{"compound": "cubic BN", "system": "Nb incorporated on the B sublattice", "method": "r2SCAN with HSE06 band edges", "remark": "such peaks were too low in GaN", "luminescence band maximum for radiative capture of a hole by the defect with charge 0 [eV]": 3.08}
{"compound": "alpha-TeO2", "system": "Ag incorporated on the Te sublattice", "method": "r2SCAN with HSE06 band edges", "remark": "such peaks were too low in GaN", "luminescence band maximum for radiative capture of a hole by the defect with charge -3 [eV]": 1.34}
{"compound": "α-Ga2O3", "space_group": "R-3c, #167", "system": "interstitial Pd atom", "method": "r2SCAN with HSE06 band edges", "remark": "a lower state may be missing; an unsure finite-size correction; such peaks were too low in GaN", "Eem (radiative e⁻ capture, initial charge +3) [eV]": 1.34}
{"compound": "3R-MoS2", "system": "Ag incorporated on the Mo sublattice", "method": "r2SCAN+rVV10 with HSE06 band edges", "remark": "such peaks were too low in GaN", "Eem (radiative e⁻ capture, initial charge 0) [eV]": 0.81}
{"compound": "InAl3As4", "space_group": "P-43m, #215", "system": "Re incorporated on the In sublattice, alloy with ordered site occupancies", "method": "r2SCAN with HSE06 band edges", "remark": "such peaks were too low in GaN", "Eem (radiative e⁻ capture, initial charge +1) [eV]": 1.27}
{"compound": "Ga7AlAs8", "space_group": "F-43m, #216", "system": "W incorporated on the Ga sublattice, alloy with ordered site occupancy, 4a crystallographic site with 4 adjacent arsenic atoms, 2.46 Å away on average", "method": "r2SCAN with HSE06 band edges", "remark": "such peaks were too low in GaN", "luminescence band maximum for radiative capture of a hole by the defect with charge 0 [eV]": 0.89}
{"compound": "Al8SbAs7", "space_group": "F-43m, #216", "system": "Hf incorporated on the Al sublattice, site 16e of an ordered alloy, 4 As neighbours, ⟨d⟩ = 2.48 Å", "method": "r2SCAN with HSE06 band edges + a polaron self-interaction correction", "remark": "such peaks were too low in GaN; this method missed its lab check on levels", "luminescence band maximum for radiative capture of a hole by the defect with charge 0 [eV]": 1.27}
{"compound": "galena (PbS)", "system": "B incorporated on the S sublattice", "method": "r2SCAN+rVV10 with HSE06 band edges", "remark": "such peaks were too low in GaN; this method missed its lab check on levels", "Eem (radiative e⁻ capture, initial charge -2) [eV]": 0.33}